aluminum nitride, C-on-N substitution neighboring the Al vacancy, net spin 1 μB at charge +1 and 0 μB at charge 0, in a metastable form at charge +1 / DFT (r2SCAN) (remark: it has rearranged away from the named sites; one charge is never the lowest (negative U); the same atoms are lower as another defect; such barriers missed their lab check, and real ones can be far lower) / electron capture barrier E_b (classical, CCD, initial charge state q = +1): 1.74 eV / Marcus barrier for conduction-band electron capture by the +1 charge state: 1.95 eV / classical hole capture barrier at charge 0 from the configuration coordinate diagram: 0.43 eV / Marcus activation energy for hole capture by the defect in charge state 0: 0.15 eV
oxidation of the Ge–Si linkage in the SiGe model compound Ge(GeH3)(SiH3)(OH)–SiH3 with AcOOH in H2O, 3 further explicit waters, etchant at 1 mol/L, multistep oxidation / ωB97M-V/SMD//B3LYP-D4 (remark: this method missed its lab check) / ΔG (separated reactants → intermediate, bond uncleaved, T = 25 °C): 56.1 kJ/mol / Gibbs energy of the second transition state relative to the separated reactants (Ge-O forms, Ge-Si breaks and O-O breaks, 25 °C): 69.3 kJ/mol
HfH(NH)F on Hf/N-terminated HfN(100) / RPBE//rev-vdW-DF2 (remark: the same calculation in rev-vdW-DF2 missed its lab check) / E_form using solid Hf and HF, NH3 and H2 gases as references: -3.38 eV
amorphous In-Ga-Zn oxide (In:Ga:Zn = 1:1:4), Zn atom (bonded to 4 O; 3.24 Å from the defect) at an O vacancy (charge +2; the missing O was bonded to 1 In, 1 Ga and 2 Zn; nearest metals Zn at 2.1 Å, Zn at 2.3 Å, Ga at 2.3 Å, In at 2.6 Å and Ga at 2.9 Å) / DFT (r2SCAN) (remark: not checked against measurements; a learned potential made the glass; without the cell's charged background, about 0.2 eV higher per unit of positive charge; with the core hole its sign may differ) / Zn 1s BE shift (initial state only) vs. mean Zn BE of the defect-free film: 0.33 eV / initial-state Zn 1s core-level shift (CLS) from the same atom's binding energy in the pristine structure: 0.06 eV
aqueous Si-O scission with HF as the etching species (SiF3-OSi(OH)3 cluster for SiO2), no further explicit waters, etchant at 1 mol/L, associative path / ωB97M-V/SMD//B3LYP-D4 (remark: this method missed its lab check) / electronic energy of the pre-reaction complex with respect to the separated reactants: -27.8 kJ/mol / electronic energy change from the isolated reactants to the first TS (silicon–fluorine bond formation and hydrogen transfer): 71.8 kJ/mol / electronic energy of the intermediate adduct with respect to the isolated reactants: -26.4 kJ/mol / electronic energy of the post-reaction complex with respect to the separated reactants: -22.4 kJ/mol
gaseous TeCl(NEt2), name: chloro(diethylamido)tellurium / ωB97X-D3(BJ) / Hirshfeld partial charge on tellurium: 0.25 e / Hirshfeld partial charge on chlorine: -0.21 e / Hirshfeld fragment charge q(NEt2): -0.04 e
the reactant complex of the gas-phase ligand exchange ReCl5 + SiH2Cl2 → ReHCl4 + SiHCl3, triplet / ωB97X-D3(BJ) / d(Si–Cl) for the bond formed by the reaction: 3.46 Å / Mayer bond order (MBO) of the Si–Cl bond created during the reaction: 0.04
single Sr atom adsorbed on a free-standing 1H-MoS2 monolayer containing one substitutional Nb at one Mo site / HSE06+rVV10 on r2SCAN+rVV10 geometries (remark: the same calculation in r2SCAN+rVV10 missed its lab check) / binding strength at the deepest site, measured from the isolated atom (positive if bound): 3.64 eV / E_TS − E_free atom for penetration through the sheet: 5.44 eV / energy of the lowest-energy site referenced to the adatom on the pristine sheet: -2.06 eV / energy of the penetration transition state referenced to the adatom on the pristine sheet: 7.02 eV